## CdAgCu (Cmcm, orthorhombic)
PET-OMat-S (machine-learned potential) results
remark: doubtful: the cell and its end members may not have kept one structure
enthalpy of mixing ΔH_mix from the P63/mmc end members Cu2Cd and Ag2Cd: 23.76 meV per atom

## CuAg7Cd4 (P-3m1)
PBE+D4 results
remark: doubtful: it includes the strain energy of another functional's geometry
enthalpy of mixing ΔH_mix from the P63/mmc end members Cu2Cd and Ag2Cd: 4.728 meV per atom